Task: estimate the LDA on r2SCAN+rVV10 geometries result for a free-standing (101) film of 5 cation layers cut from non-polar orthorhombic (Pbcn) HfO2 (indexed on a 4.9 × 5.7 × 5.2 Å cell, bare) (remark: not checked against measurements).
Answer: specific surface energy (mean of both faces) 1.86 J/m2, E_rel (reference: bulk monoclinic P21/c) 1133.3 meV per cation, E(parent bulk) − E(monoclinic P21/c bulk) 184.9 meV per cation and magnitude of the vacuum-level step across the film 0.00 eV

Q: What does harmonic transition-state theory on r2SCAN+rVV10//rev-vdW-DF2 give for Ni(PF3)4* → Ni(PF3)3* + PF3* on Ni-terminated δ-Ni2Si(100) (b < a < c) (remark: the same calculation in rev-vdW-DF2 missed its lab check on barriers; the barrier may be too low, as DFT didn't follow the whole path; no saddle, as the path falls straight to the products; a reactant or product has no intact minimum)?
A: The log10 k_fwd (s⁻¹) at 200 °C is 12.9, the log10 k_fwd (s⁻¹) at 300 °C is 12.6, the log10 k_fwd (s⁻¹) at 400 °C is 12.4 and the log10 of the reactive sticking coefficient at 300 °C is 0.0.

Task: estimate the rev-vdW-DF2 result for the elementary step CH3CH* + * → CH2CH* + H* on tetragonal MoSi2(112) with Si termination (remark: this method missed its lab check).
Answer: Ea from the adsorbed reactant 1.15 eV

Task: estimate the RPBE on rescaled r2SCAN geometries result for a free-standing (111) nanofilm (thickness 1.11 nm) of iridium (Fm-3m) (5 atomic layers thick, top surface covered by an ordered hydrogen overlayer at 7.8 atoms nm⁻²) (remark: this method missed its lab check on elements' work functions).
Answer: work function Φ averaged over both faces 5.38 eV

Task: estimate the r2SCAN with HSE06 band edges result for chromium substituting for zirconium in monoclinic zirconium oxide (growth conditions chosen to minimise the dopant's formation energy, chemical potentials of -4.49 eV (Cr) and -9.04 eV (Zr) referenced to the elements) (remark: not checked against measurements).
Answer: defect formation energy at the valence band maximum (q = +2) -0.80 eV, defect formation energy at the valence band maximum (q = +1) 0.19 eV, defect formation energy at the valence band maximum (q = 0) 1.51 eV, defect formation energy at the valence band maximum (q = -1) 3.43 eV, defect formation energy at the valence band maximum (q = -2) 8.10 eV and defect formation energy E^f for a mid-gap Fermi level 0.83 eV

Q: What does r2SCAN+rVV10 give for Ca-doped polar orthorhombic ZrO2 (Pca2₁) with Ca on 9.38% of cation sites and charge-compensating vacancies on 4.69% of O sites (cell and ions relaxed to zero stress, single Zr29Ca3O61 SQS cell) (remark: the polar phase is strongly distorted)?
A: The ECN(Ca) is 6.5, the mean bond length at Ca sites is 2.329 Å, the ECN(Zr) is 6.4, the mean bond length at Zr sites is 2.135 Å, the ECN(O) is 3.3 and the mean bond length at O sites is 2.145 Å.

Task: estimate the PW6B95-D3(BJ)//ωB97X-D3(BJ) result for the homogeneous gas-phase silylation step HfCl4 + Si2H6 → Hf(SiH3)Cl3 + SiH3Cl (remark: not checked against measurements).
Answer: ΔH of reaction at 298 K 111.4 kJ mol⁻¹

Task: estimate the HSE06 on r2SCAN geometries result for an O atom (bonded to 1 Ga and 2 Zn; 2.68 Å from the defect) at an O vacancy holding one H (charge -1; as H on metal; the missing O was bonded to 3 In; nearest metals In at 1.6 Å, In at 1.9 Å, In at 2.1 Å, Zn at 3.0 Å and Zn at 3.3 Å) in low-density a-InGaZnO4 (ρ = 4.75 g/cm³) (remark: such values missed their lab check; a learned potential made the glass; it may ionize in a larger cell; metals trap two of the electrons, and in HSE06 such forms are almost never as stable as charge +1; the sign means little, as η is near 1).
Answer: nuclear quadrupole coupling constant C_Q of ¹⁷O 4.78 MHz

Q: What does PBEsol on rescaled r2SCAN geometries give for a single O atom inserted into amorphous W2N (single supercell, highest TS on the easiest percolation path, d(W) = 1.94, 1.97, 1.99 Å, w/o ZPE) (remark: not checked against measurements; a cell of the glass isn't fully settled; for H in metallic glasses such barriers are mostly above the measured ones; a learned potential made the glass)?
A: The activation energy for permeation per atom relative to triplet O2 gas is -0.32 eV and the activation energy for diffusion is 2.30 eV.

Task: estimate the HSE06-D3(BJ)//r2SCAN+rVV10 with a ωB97M-V cluster correction result for the etch step (*N)2(*NH)Si(OH) + H2O(g) → (*N)2Si(OH)2···*NH2 (H2O adding across the Si-N back bond (to *NH)) on β-Si3N4(0001) (OH: 6.0 nm⁻², NH: 6.0 nm⁻²) (lateral cell size: 1.50 nm²) (remark: r2SCAN+rVV10 missed its lab check on barriers; the surface is metastable, as it has a lower form).
Answer: activation barrier relative to the adsorbed reactants 2.10 eV, E(TS) − E(separated reactants) 1.54 eV and back-reaction barrier 0.55 eV

Q: What does transition-state theory on HSE06-D3(BJ)//r2SCAN+rVV10 give for SiHCl3 adsorbed on clean Si0.5Ge0.5(100)-p(2×2) with buckled dimers (1.22 nm² periodic slab model) (remark: not checked against measurements; one random arrangement of the alloy)?
A: The Arrhenius parameter Ea of molecular desorption at 250 °C is 0.56 eV, the common logarithm of k_des in s⁻¹ for the molecularly adsorbed species leaving intact at 150 °C is 9.2, the common logarithm of k_des in s⁻¹ for the molecularly adsorbed species leaving intact at 250 °C is 10.5, the common logarithm of k_des in s⁻¹ for the molecularly adsorbed species leaving intact at 350 °C is 11.4 and the common logarithm of k_des in s⁻¹ for the molecularly adsorbed species leaving intact at 450 °C is 12.0.

Q: What does transition-state theory on optB88-vdW//r2SCAN+rVV10 give for the reaction O-H* + TiCl4 → O-TiCl3* + HCl at a full inhibitor layer of bis(dimethylamino)dimethylsilane (bound by SiMe2(NMe2)2 + H* → SiC4H12N* + C2H7N; 2.1 per nm²), less one molecule per cell, on a-SiO2 (4.1 OH/nm²) (cell footprint 1.45 nm², gas pressure set to 10 Pa) (remark: not checked against measurements; one patch of a glass that a learned potential made; the reference layer relaxed to a lower form; the slab has a lower form; with estimated vibrations)?
A: The kB T² d ln k_des/dT for the gaseous product at 250 °C is 0.28 eV and the log10 of the rate coefficient for desorption of the gaseous product in s⁻¹ at 250 °C is 12.5.

Task: estimate the r2SCAN meta-GGA result for La-doped wurtzite AlN with La on 8.33% of cation sites ((0001) film, +3% biaxial strain, one Al44La4N48 SQS) (remark: the same calculation in r2SCAN+rVV10 missed its lab check).
Answer: ion-clamped dielectric constant perpendicular to c 4.72 and ε∞,∥ 4.81

Q: What does transition-state theory on r2SCAN+rVV10 give for MoCl5 adsorbed on a full inhibitor layer of (dimethylamino)trimethylsilane (bound by SiMe3(NMe2) + H* → SiC3H9* + C2H7N; 2.5 per nm²), less one molecule per cell, on disordered RuO2 layer on Ru(0001), with 3.8 OH per nm² (a model of ruthenium's native oxide) (cell footprint 1.57 nm², gas pressure set to 10 Pa) (remark: not checked against measurements; one patch of a glass that a learned potential made; with estimated vibrations)?
A: The log10(equilibrium coverage) of the molecularly adsorbed species at 400 °C, as a fraction of sites and with reactions neglected is -3.9.

Task: estimate the B2GP-PLYP-D3(BJ)//ωB97X-D3(BJ) result for the gas-phase EI fragmentation pathway OsO2Cl + e⁻ → OsOCl + O⁺ + 2e⁻ (remark: not checked against measurements; includes a large, rough spin-orbit shift).
Answer: thermochemical threshold Eth(0 K) 19.81 eV

Task: estimate the ωB97M-V//r2SCAN+rVV10 result for the reaction O-H* + O-SiH2(NHtBu)* → (O)2SiH2* + tBuNH2 (later ligand exchange; following O-H* + SiH2(NHtBu)2 → O-SiH2(NHtBu)* + tBuNH2; the grafted Si is bonded to one O of the surface) on hydroxylated α-Al2O3(0001) with 15.3 bridging OH/nm² (1.37 nm² simulation cell) (remark: r2SCAN+rVV10 missed its lab check on barriers; a higher saddle may lie on the way; the by-product is still bonded).
Answer: Ea,rev (from adsorbed products) 0.37 eV

Q: What does transition-state theory with Eckart tunneling on r2SCAN-D4//ωB97X-D3(BJ) give for the gas-phase silylation MoCl5 + SiHCl3 → Mo(SiCl3)Cl4 + HCl (remark: not checked against measurements)?
A: The log10 of the high-pressure-limit rate constant (cm³ molecule⁻¹ s⁻¹) at 100 °C is -29.7, the log10 of the high-pressure-limit rate constant (cm³ molecule⁻¹ s⁻¹) at 200 °C is -26.8, the log10 of the high-pressure-limit rate constant (cm³ molecule⁻¹ s⁻¹) at 300 °C is -24.8 and the log10 of the high-pressure-limit rate constant (cm³ molecule⁻¹ s⁻¹) at 400 °C is -23.4.

Task: estimate the r2SCAN+rVV10 on rescaled rev-vdW-DF2 geometries result for a single antimony atom substituted into the copper lattice 1.8 Å beneath the (100) face (remark: the same calculation in rev-vdW-DF2 missed its lab check on pure metals; metastable, as a structure with a displaced host atom lies lower).
Answer: ΔE_sub (Sb from SbH3(g) − 3/2 H2(g), Cu to Cu(s)) -0.49 eV and segregation energy E_seg with respect to the same type of site at a depth of 5.4 Å (negative if this site is favoured) 0.23 eV

Task: estimate the PBE0-D3(BJ) result for the gas-phase reaction AlCl3(NH3) → AlCl3 + NH3 (remark: this method missed its lab check).
Answer: reaction enthalpy for bond cleavage at 298 K 157.8 kJ mol⁻¹ and molar reaction entropy Δ_rS_m at 298 K and 1 bar 137 J/(mol K)

Task: estimate the HSE06 on r2SCAN+rVV10 geometries result for α-PbO2-structured TiO2 with 1 Zr replacing Ti for every 16 formula units (no external stress) (remark: the same calculation in r2SCAN+rVV10 missed its lab check; these methods wrongly put other TiO2 phases below rutile; the α-PbO2-type cell's phonons weren't tested).
Answer: energy relative to rutile -18.2 meV per formula unit

Task: estimate the HSE06 + transition-state theory with a kT/h prefactor result for an O vacancy near the interface of Si4O5N2 on Si(001) (4.7 Å into the amorphous Si4O5N2 from interface 1, total charge 0, reaction: among the atoms of Si-Si + H2O, a step that breaks O-H and forms Si-H) (remark: one path at one site in one model; a more direct path may be much lower; may include a change elsewhere in the stack; not checked against measurements).
Answer: log10 of the ZPE-corrected reverse rate constant in s⁻¹ at 125 °C -31.5 and log10 of the ZPE-corrected reverse rate constant in s⁻¹ at 400 °C -13.1

Task: estimate the PBEsol + defect scattering theory result for silicon substituting for molybdenum in AlMo3 (Pm-3n) (remark: not checked against measurements).
Answer: dilute-limit defect resistivity per at.% 29.9 μΩ cm per at.%

Q: What does r2SCAN+rVV10 give for wz-GaN:Zn,Mo with 6.25% Zn and 2.08% Mo as percentages of all cation sites (fully relaxed, one Ga44Zn3MoN48 SQS, uniform switching through the layered hexagonal (P6_3/mmc) structure) (remark: this method missed its lab check; real films switch at far lower fields)?
A: The homogeneous-switching coercive field from the path's steepest slope, forward is 35.5 MV/cm and the intrinsic switching field from the maximum slope of the energy path, backward is 36.4 MV/cm.

Q: What does r2SCAN meta-GGA give for an O atom (bonded to 4 In; 3.04 Å from the defect) at an O vacancy holding one H (charge -1; as H on metal; the missing O was bonded to 3 In and 1 Ga; nearest metals Ga at 1.3 Å, In at 1.7 Å, In at 2.6 Å, In at 2.6 Å and In at 3.7 Å) in amorphous In-Ga oxide (In:Ga = 3:1) (remark: such values missed their lab check; a learned potential made the glass; metals trap two of the electrons, and in HSE06 such forms are almost never as stable as charge +1)?
A: The nuclear quadrupole coupling constant C_Q of ¹⁷O is 2.03 MHz and the ηQ is 0.61.